Formula & Space group & System & Functional & Remark & Ionization potential [eV] & experiment \\
\hline
Sc5InN6 & C2/m & (100) surface, 6.8 Å film & PBE & - & 3.7 & - \\
(100) tetragonal potassium bifluoride surface & - & 11.2-Å-thick slab & LDA & - & 8.6 & - \\
In2GaAl2P5 & R3m & (11-20) surface, 6.0 Å film & PBEsol & - & 5.5 & - \\
(110) rutile-type silica surface & - & 14.7-Å-thick slab & r2SCAN & - & 8.2 & SiO2 (amorphous): ionisation energy = 9.4 eV \\
(11$\bar{2}$0) ordered Mg$_{0.5}$Zn$_{0.5}$S$_{0.5}$Se$_{0.5}$ surface & P3m1 & 10.1-Å-thick slab & PBE & - & 6.0 & - \\
(110) Nowotny–Juza MgLiAs surface & - & 11.0-Å-thick slab & WC & - & 4.6 & - \\
diamond (carbon) & - & (111) surface, film thickness: 10.3 Å, termination: H & PW91 & - & 3.7 & - \\
InGaAl3As5 & Imm2 & (100) surface, 4.1 Å film & PBEsol & - & 5.2 & - \\
SrRbCO$_{3}$F & - & (11$\bar{2}$0)-oriented film, about 8 Å thick, with sulfur in place of the outermost oxygen & LAK & - & 5.6 & - \\
PtSnS$_{2}$Se$_{2}$ & Pm & freestanding sheet, layer count 2 & PBE+D3(BJ) & doubtful & 5.9 & - \\
MgCd4Se5 & I-4m2 & (100) surface, 6.4 Å film & PBE+D3(BJ) & - & 5.5 & - \\
(010) In$_{3}$PAsSb surface & Imm2 & 8.9-Å-thick slab & PBEsol & - & 4.7 & - \\
(11$\bar{2}$0) Be$_{2}$MgAs$_{2}$ surface & P$\bar{3}$m1 & 3.8-Å-thick slab & r2SCAN & - & 5.5 & - \\
3C-SiC & F-43m & (110) surface, 6.2 Å film, hydrogen-capped & PBE0@PBE & - & 6.1 & - \\
(100) ordered GaP$_{0.5}$As$_{0.5}$ surface & P$\bar{4}$m2 & 13.7-Å-thick slab & PBEsol & - & 5.0 & - \\
(001) Fe$_{2}$BaSe$_{3}$ surface & Pnma & 4.5-Å-thick slab & PBEsol & not the ground state & 4.8 & - \\
(11$\bar{2}$0) LuY$_{2}$LaO$_{6}$ surface & P3m1 & 7.4-Å-thick slab & PBEsol & - & 4.3 & - \\
MgGeBr6 & R3 & sheet, 2 layers & r2SCAN & - & 7.4 & - \\
reidite (ZrSiO4) & I41/a & (001) surface, 5.3 Å film & PBE & - & 7.3 & - \\
(11$\bar{2}$0) ordered Cd$_{0.5}$Hg$_{0.5}$S surface & P3m1 & 8.4-Å-thick slab & PBE+D3(BJ) & - & 6.0 & - \\
(110) InSr$_{2}$PO$_{6}$ surface & Fm$\bar{3}$m & 8.2-Å-thick slab & PBEsol & - & 5.1 & - \\
(11$\bar{2}$0) CdPb$_{4}$STe$_{4}$ surface & R3m & 4.4-Å-thick slab & HSE06 & - & 5.3 & - \\
YLaGeI$_{2}$ & R3m & freestanding sheet, 1 ML & r2SCAN & doubtful & 5.0 & - \\
AlBN2 & R3m & (11-20) surface, 4.3 Å film & rev-vdW-DF2 & - & 5.0 & - \\
(001) rutile tin dioxide surface & - & 4.8-Å-thick slab & PBE0@PBE & - & 8.0 & SnO2 (P42/mnm): ionisation energy = 7.9 eV \\
niobium pentoxide (Nb$_{2}$O$_{5}$) & Pmmn & (010) surface, 19.3-Å-thick slab & HSE06@PBE & - & 7.0 & Nb2O5 (phase not stated): ionisation energy = 7.79 eV \\
cubic GeTe & Fm-3m & (100) surface, 12.0 Å film & LDA & doubtful: the cell's symmetry or starting geometry may have kept it from a lower structure & 4.5 & - \\
BiSb$_{3}$S$_{3}$Te$_{3}$ & Cm & freestanding sheet, 1 ML & PBE+D3(BJ) & doubtful & 4.9 & - \\
Mg3ZnO4 & P4/mmm & (110) surface, 8.5 Å film & PBE & - & 4.6 & - \\
(11$\bar{2}$0) AlInO$_{3}$ surface & R3c & 7.7-Å-thick slab & vdW-DF-cx & - & 6.6 & - \\
KF & Fm-3m & (001) surface, 10.6 Å film & HSE06 & - & 7.6 & KF (Fm-3m): ionisation energy = 10.44 eV (photoelectric threshold) \\
cesium tetrabromoaluminate (CsAlBr$_{4}$) & Pnma & (100) surface, 12.6-Å-thick slab & PBE & - & 6.8 & - \\